Within r2SCAN+rVV10 on r2SCAN geometries, Au_i in a-SiN:H ([H] = 20 at.%) (charge state -1, E_F at midgap, averaged over the lowest-energy site of each cell) (remark: not checked against measurements; the glass is a bond-switching model) is found to have a formation energy in the Au-rich limit (bulk Au reference) of 1.28 eV and an E_sol (ref. free Au atom) of -2.54 eV.
Within optB86b-vdW on r2SCAN geometries, a Be interstitial defect (Be_i) in rhodium silicide [Pnma] (remark: not checked against measurements) is found to have a Be defect formation energy (reference: elemental bulk Be) of 0.28 eV.
Within optB86b-vdW on r2SCAN geometries, an Ir substitutional on Al (Ir_Al) in niobium trialuminide [I4/mmm] (lowest-energy inequivalent site) (remark: not checked against measurements) is found to have a heat of solution of iridium (references: bulk Ir and bulk Al) of 0.14 eV.
A Sb substitutional on Ta (Sb_Ta) in tantalum disilicide [P6222] was studied in r2SCAN (remark: not checked against measurements), where its heat of solution of antimony (references: bulk Sb and bulk Ta) equals 6.49 eV.
A Pt interstitial defect (Pt_i) in niobium nitride [P-6m2] was studied in r2SCAN (remark: not checked against measurements; it pushes an atom of N off its site), where its Pt defect formation energy (reference: elemental bulk Pt) equals 11.40 eV.
Within r2SCAN+rVV10 on r2SCAN geometries, an extra Mn atom in hydrogenated amorphous silicon carbonitride (SiCN:H) with 39% H (charge +3, Fermi level at mid-gap, mean over cells' lowest sites) (remark: not checked against measurements; the glass is a bond-switching model; charge or spin leaves the guest in some cells; the glass settled further in some cells) is found to have a formation energy in the Mn-rich limit (bulk Mn reference) of 5.82 eV and an E_sol (ref. free Mn atom) of 2.37 eV.
A Rh substitutional on Zr (Rh_Zr) in zirconium carbide [Fm-3m] was studied in optB86b-vdW on r2SCAN geometries (remark: not checked against measurements), where its heat of solution of rhodium (references: bulk Rh and bulk Zr) equals 4.47 eV.
Within PBEsol on r2SCAN geometries, a Nb substitutional on Mo (Nb_Mo) in molybdenum phosphide [P-6m2] (element-rich limits at μ_i = μ_i(pure element) or where a vacancy formation energy reaches zero, other compounds neglected) (remark: not checked against measurements) is found to have a defect formation energy of dissolved Nb, Mo-rich chemical potentials, bulk Nb reference of -0.56 eV and a defect formation energy of dissolved Nb, P-rich chemical potentials, bulk Nb reference of -2.08 eV.
Hf on Os's site in Os [P63/mmc] was studied in r2SCAN (remark: not checked against measurements), where its Hf defect formation energy (reference: elemental bulk Hf) equals -0.43 eV.
Within r2SCAN on r2SCAN+rVV10 geometries, one triplet O2 molecule in vitreous SnO2 (lowest-energy site in one cell, centered 1.83 Å from the nearest atom of the pristine glass, shortest O–O contact 2.38 Å) (remark: not checked against measurements; a learned potential made the glass; the search can miss sites where the gas takes an electron or reacts) is found to have an energy of solution from the gas phase (negative if energetically favourable) of 2.00 eV.
Within optB86b-vdW on r2SCAN geometries, a Sn substitutional on B (Sn_B) in zirconium diboride [P6/mmm] (remark: not checked against measurements; may not be converged with the cell's size) is found to have a heat of solution of tin (references: bulk Sn and bulk B) of 6.83 eV.
F bound to the O vacancy in ruthenium(IV) oxide [P42/mnm] (F coordinated by 3 Ru and 1 O, vacancy formation energy included, F from HF releasing H2, removed O referenced to elemental O) was studied in RPBE on rescaled r2SCAN geometries (remark: not checked against measurements; run without spin, though r2SCAN would give the crystal moments), where its solution energy without ZPE correction equals 2.10 eV and its heat of solution with the ZPE correction calculated in r2SCAN equals 2.06 eV.
Within PBEsol on r2SCAN geometries, Sn on C's site in MoC [P-6m2] (rich limits set by the pure elements or spontaneous vacancies, ignoring other compounds) (remark: not checked against measurements) is found to have a defect formation energy of dissolved Sn, Mo-rich chemical potentials, bulk Sn reference of 7.79 eV and a defect formation energy of dissolved Sn, C-rich chemical potentials, bulk Sn reference of 8.24 eV.
Within PBEsol on r2SCAN geometries, a Cd substitutional on Si (Cd_Si) in tungsten disilicide [I4/mmm] (remark: not checked against measurements; may not be converged with the cell's size) is found to have a heat of solution of cadmium (references: bulk Cd and bulk Si) of 2.70 eV.
A W substitutional on Mo (W_Mo) in trimolybdenum silicide [Pm-3n] was studied in PBEsol on r2SCAN geometries (remark: not checked against measurements), where its heat of solution of tungsten (references: bulk W and bulk Mo) equals 0.34 eV.
A Pd substitutional on Al (Pd_Al) in Ti2AlC [P63/mmc] was studied in optB86b-vdW on r2SCAN geometries (remark: not checked against measurements), where its heat of solution of palladium (references: bulk Pd and bulk Al) equals 0.50 eV.